DFT results

Q: What does PET-MAD-S 1.6 (machine-learned potential) give for a (001)-oriented monoclinic hafnium oxide surface (13.2 Å film)?
A: The surface energy σ is 1.71 J/m^2.

Q: What does PW91 give for a (110) slab of Y-Cu compound YCu [Pm-3m, #221] (14.5 Å film) (remark: doubtful: it includes the strain energy of another functional's geometry)?
A: The surface energy σ is 1.27 J/m^2.

Task: estimate the PET-OMat-S (machine-learned potential) result for a (11-20)-oriented ordered InAs0.5Sb0.5 surface [R3m, #160] (8.9 Å film).
Answer: surface energy σ 0.36 J/m^2

Task: estimate the DFT-PBE result for the (11-20) surface of MgZnO2 [P3m1] (4.9 Å film) (remark: doubtful: it includes the strain energy of another functional's geometry).
Answer: surface energy σ 1.16 J/m^2

Q: What does DFT (r2SCAN) give for a (100) slab of hafnium nickel silicide (HfNi2Si2) [I4/mmm, #139] (5.6 Å film) (remark: doubtful: it includes the strain energy of another functional's geometry)?
A: The surface energy σ is 2.40 J/m^2.

Task: estimate the SevenNet-l3i5 (machine-learned potential) result for a (11-20)-oriented B2NP surface [R3m, #160] (7.2 Å film).
Answer: surface energy σ 0.12 J/m^2

Task: estimate the r2SCAN+D3(BJ)+SOC result for a (010) slab of In-Sn compound In3Sn [Cm, #8] (5.5 Å film) (remark: doubtful: it includes the strain energy of another functional's geometry).
Answer: surface energy σ 0.48 J/m^2

Task: estimate the MACE-MPA-0+D3(BJ) (machine-learned potential) result for the (11-20) surface of Mg3ZnO4 [R-3m] (6.0 Å film).
Answer: surface energy σ 2.34 J/m^2

Q: What does DFT-PBE give for a (110)-oriented molybdenum surface (13.4 Å film)?
A: The surface energy σ is 2.81 J/m^2.
Experimentally, Mo (bcc, Im-3m) has a mean surface energy of 2.2 J/m².

Task: estimate the DFT-PBE result for a (001) slab of molybdenum iron boride (MoFe2B4) [Immm, #71] (6.3 Å film).
Answer: surface energy σ 2.37 J/m^2

Q: What does DFT (LDA) give for a (110) slab of zirconium platinum silicide (ZrPtSi) [F-43m, #216] (4.3 Å film) (remark: doubtful: it includes the strain energy of another functional's geometry)?
A: The surface energy σ is 2.18 J/m^2.

Task: estimate the DFT-PBEsol result for a (100)-oriented ThSbTe surface [P4/nmm, #129] (8.8 Å film).
Answer: surface energy σ 0.82 J/m^2

Task: estimate the PET-OMat-S (machine-learned potential) result for a (100) slab of Mo-Pt-Ni compound MoPtNi [Imm2, #44] (5.4 Å film).
Answer: surface energy σ 2.33 J/m^2

Task: estimate the DFT-PBEsol result for the (110) surface of Ge2N2O [Cmc21] (9.8 Å film).
Answer: surface energy σ 1.41 J/m^2

Q: What does DFT-PBE give for the (100) surface of Sr2HfTiO6 [I4/m] (5.7 Å film)?
A: The surface energy σ is 0.88 J/m^2.

Q: What does PET-OMat-S (machine-learned potential) give for a (010)-oriented ordered Cd0.6Zn0.4S surface [Cm, #8] (4.0 Å film)?
A: The surface energy σ is 0.28 J/m^2.

Task: estimate the MACE-MPA-0 (machine-learned potential) result for a (11-20)-oriented ordered LaGa0.5Al0.5O3 surface [R-3, #148] (8.1 Å film).
Answer: surface energy σ 1.02 J/m^2

Q: What does MACE-MPA-0 (machine-learned potential) give for a (11-20) slab of iron cobalt silicide (FeCoSi4) [R-3m, #166] (7.5 Å film)?
A: The surface energy σ is 1.54 J/m^2.

Q: What does PET-OMat-S (machine-learned potential) give for a (001)-oriented copper surface (7.1 Å film)?
A: The surface energy σ is 1.60 J/m^2.
Experimentally, Cu (Fm-3m) has a mean surface energy of 1.67 J/m² (solid-vapour, used for boundary data at 1065 C).

Q: What does DFT (r2SCAN) give for the (11-20) surface of hexagonal Li3P [P63/mmc] (8.5 Å film) (remark: doubtful: it includes the strain energy of another functional's geometry)?
A: The surface energy σ is 0.75 J/m^2.

Q: What does DFT-PBE give for a (100)-oriented ordered Zr0.5Ti0.5Si surface [Pmn2_1, #31] (3.7 Å film)?
A: The surface energy σ is 1.88 J/m^2.

Q: What does PET-OMat-S (machine-learned potential) give for the (0001) surface of hcp Ru [P63/mmc] (10.7 Å film)?
A: The surface energy σ is 2.45 J/m^2.

Q: What does DFT-PBEsol give for a (001)-oriented m-zirconia surface (10.6 Å film) (remark: doubtful: it includes the strain energy of another functional's geometry)?
A: The surface energy σ is 1.52 J/m^2.
Experimentally, ZrO2 (monoclinic, P21/c) has a mean surface energy of 1.9 J/m² (surface enthalpy, derived from experimental data).

Q: What does DFT-PBEsol give for a (11-20)-oriented SnGe2SSe2 surface [P3m1, #156] (7.9 Å film)?
A: The surface energy σ is 0.30 J/m^2.

Task: estimate the SevenNet-0 (machine-learned potential) result for a (11-20)-oriented copper indium oxide surface [R3m, #160] (6.9 Å film).
Answer: surface energy σ 0.41 J/m^2

Q: What does DFT-PBEsol give for a (110)-oriented titanium nitride surface (7.5 Å film) (remark: doubtful: it includes the strain energy of another functional's geometry)?
A: The surface energy σ is 2.99 J/m^2.

Task: estimate the revPBE result for the (001) surface of rock-salt MgSe [Fm-3m] (13.6 Å film).
Answer: surface energy σ 0.25 J/m^2

Task: estimate the revPBE+D3 result for a (110)-oriented gallium arsenide surface (8.2 Å film) (remark: doubtful: it includes the strain energy of another functional's geometry).
Answer: surface energy σ 0.82 J/m^2
In the lab, it shows a surface energy of 0.86 J/m² (zinc-blende, (110) face).

Q: What does MACE-MPA-0 (machine-learned potential) give for a (100) slab of Mn-Ga-Sn compound MnGaSn [P4/nmm, #129] (10.1 Å film)?
A: The surface energy σ is 0.84 J/m^2.

Task: estimate the DFT-PBE result for the (11-20) surface of NaAlSSe [R3m] (12.6 Å film) (remark: doubtful: it includes the strain energy of another functional's geometry).
Answer: surface energy σ 0.35 J/m^2

Task: estimate the DFT (LDA) result for the (010) surface of NbMn [Cmmm] (13.4 Å film) (remark: doubtful: it includes the strain energy of another functional's geometry).
Answer: surface energy σ 2.55 J/m^2

Q: What does MACE-MPA-0 (machine-learned potential) give for a (001)-oriented Hf3C2N surface [I4/mmm, #139] (6.9 Å film)?
A: The surface energy σ is 1.94 J/m^2.